With rVV10, we obtain for ordered AlTe₀.₂₅S₀.₇₅ (Cm) a volume per atom of 25.0 Å^3/atom. With r2SCAN meta-GGA, we obtain for ordered AlAs₀.₄Sb₀.₆ (R3̄m) (-1% biaxial strain in the (11-20) plane) a volume per atom of 21.1 Å^3/atom.